Calculated properties

formula & symmetry & case & functional & mean nearest-neighbor separation [Å] & film thickness measured between the outermost atomic centers [Å] & smallest interatomic separation [Å] \\
\hline
MgCdHgTe3 & Cm, No. 8 & (010)-oriented surface, 9.2 Å thick layer & hybrid DFT (HSE06) & 2.768 & 7.429 & 2.744 \\